Compound, Space group, Case, Method, Remark, Result
InRu2Y3, "P4/mmm, tetragonal", "(101) surface, 9.8 Å thick film", EV93, -, vacuum work function 3.1 eV
Al2Ni3Co3Nb4, "Pm, monoclinic", -, MACE-MPA-0 (machine-learned potential), -, θD from the mean sound velocity 424.4 K
CrGe2F6, "P-1, triclinic", "neutral Cr-site vacancy, 36-atom supercell, elemental reference states", DFT (LDA), doubtful: it includes the strain energy of another functional's geometry, E_f -0.9 eV
RbMgBi, P4/nmm, "neutral Bi vacancy, 24-atom cell, from the pure elements", hybrid DFT (HSE06), doubtful: it includes the strain energy of another functional's geometry, E_f 3.2 eV
MoWSnS6, "Cm, monoclinic", -, SOGGA, doubtful, mh* (harmonic average over directions) 3.613 m0
InNbO3, -, "neutral In vacancy in a sheet, 30-atom cell", HISS, doubtful, electron affinity (EA) 4.3 eV
Au2Ta, "Cmmm, orthorhombic", -, PET-OMat-S (machine-learned potential), -, G_VRH 66.72 GPa; Young's modulus E in the Hill approximation 178.4 GPa; Hill-averaged Poisson ratio 0.337; polycrystalline longitudinal sound velocity 3.857 km/s; transverse elastic wave velocity in the polycrystal 1.912 km/s; θD from the mean sound velocity 246.4 K
Sn2Zn2Ba3, "C2/m, monoclinic", "neutral Sn-site vacancy, 28-site supercell", DFT (PBEsol), -, mean density of states in a window of roughly ±0.4 eV centred on EF 0.701 states/eV per atom
IrSr3N3, "P6_3/m, hexagonal", "(0001) surface, 13.1 Å thick film", PET-MAD-S 1.6 (machine-learned potential), -, surface energy 0.7 J/m2
Nb4Cu3, Cmmm, -, vdW-DF3-opt2, -, mean density of states in a window of roughly ±0.4 eV centred on EF 0.909 states/eV per atom
Co4RhNb, "F-43m, cubic", "neutral interstitial H atom, 24-atom supercell, elemental reference states", DFT (r2SCAN), doubtful: it includes the strain energy of another functional's geometry, E_f 0.5 eV
ZnTi2N, "P6_3/mmc, hexagonal", "As-for-N substitution, 1 of 8 replaced", vdW-DF-cx, -, mean density of states in a window of roughly ±0.4 eV centred on EF 0.584 states/eV per atom
PtRh3Mn, "P2_1/m, monoclinic", "(010) surface, 3.8 Å thick film", DFT (r2SCAN), not the ground state; doubtful, mean density of states in a window of roughly ±0.2 eV centred on EF 0.981 states/eV per atom; spin polarization near the Fermi level 33.68 %; maximum atom-resolved spin moment 4.315 Bohr magnetons
Tl2PtCl4Br2, I4/mmm, -, PET-MAD-S 1.6 (machine-learned potential), -, lowest optical-branch frequency at the BZ center (negative for an imaginary mode) 21.28 cm^-1
Mg4IrNiIn2, P-6m2, "Cd substituting for Mg (next to 3 In, 3 Ir, 4 Mg and 1 Ni), 1 in 16", hybrid DFT (HSE06), doubtful: it includes the strain energy of another functional's geometry, substitution energy 0.2 eV
ordered Hg0.75Zn0.25Se, "I-42m, tetragonal", "(100) surface, 12.0 Å thick film", hybrid DFT (HSE06), -, calculated energy band gap 1.3 eV